{"formula": "TiFe2Co5", "sg": "I4/mmm", "case": "(1 0 0) surface plane, d_slab = 3.9 Å", "xc": "r2SCAN meta-GGA", "remark": "doubtful", "work function [eV]": 4.60}
{"formula": "MgScZn3", "sg": "Cmcm", "case": "(0 0 1) surface plane, d_slab = 8.7 Å", "xc": "GGA-PBEsol", "work function [eV]": 4.25}
{"formula": "NiAgBi2", "sg": "P-3m1", "case": "(11-20) surface, 12.9 Å film", "xc": "HSE06 hybrid DFT", "work function [eV]": 4.39}
{"formula": "InGa3", "sg": "I4/mmm", "case": "(1 0 0) surface plane, d_slab = 6.1 Å", "xc": "optB88-vdW", "work function [eV]": 4.13}
{"formula": "TiV2C2", "sg": "Immm", "case": "(010) surface, 8.0 Å film", "xc": "DFT-LDA", "work function [eV]": 4.40}
{"formula": "CoPS", "sg": "Pmn21", "case": "(1 0 0) surface plane, d_slab = 13.4 Å", "xc": "r2SCAN meta-GGA", "work function [eV]": 5.06}
{"formula": "TaMoS2Se2", "sg": "Pmc21", "case": "sheet, 1 layer", "xc": "SG4", "remark": "doubtful", "work function [eV]": 5.60}
{"formula": "MoRuGe4", "sg": "P21/m", "case": "(1 0 0) surface plane, d_slab = 12.6 Å", "xc": "GGA-PBEsol", "work function [eV]": 4.60}
{"formula": "Au4Al", "sg": "I4/m", "case": "(100) surface, 10.8 Å film", "xc": "r2SCAN+SOC", "work function [eV]": 4.96}
{"formula": "Hf6InN", "sg": "R-3", "case": "(11-20) surface plane, d_slab = 4.2 Å", "xc": "r2SCAN+SOC", "work function [eV]": 3.64}
{"formula": "Co4InO8", "sg": "F-43m", "case": "(001) surface, 12.2 Å film", "xc": "r2SCAN meta-GGA", "work function [eV]": 5.77}
{"formula": "W4B3", "sg": "C2/m", "case": "(1 1 0) surface plane, d_slab = 11.8 Å", "xc": "r2SCAN meta-GGA", "work function [eV]": 3.96}
{"formula": "SnPtGe", "sg": "F-43m", "case": "(110) surface, 8.8 Å film", "xc": "r2SCAN meta-GGA", "remark": "doubtful", "work function [eV]": 4.60}
{"formula": "Ta8Zn", "case": "thin film exposing the (110) face, thickness ~14 Å, Nb replacing the outermost Ta atoms", "xc": "r2SCAN meta-GGA", "work function [eV]": 4.70}
{"formula": "Hf3NiGe2", "sg": "Pnma", "case": "(0 0 1) surface plane, d_slab = 10.2 Å", "xc": "GGA-PBEsol", "work function [eV]": 4.22}
{"formula": "Ti2CrRh", "sg": "P4/mmm", "case": "(1 1 0) surface plane, d_slab = 6.4 Å", "xc": "GGA-PBEsol", "work function [eV]": 4.48}